Calculated properties

| formula | system | theory | remark | segregation energy at the most stable site, relative to the most stable site in bulk Al (negative = bound) [eV] |
|---|---|---|---|---|
| O in fcc Al (at the Σ3 (111)[1-10] coherent twin STGB) | with 1.21 solute atoms per square nanometre | DFT-PBEsol | the same calculation in r2SCAN missed its lab check; the solute's site lies off the boundary plane | -0.01 |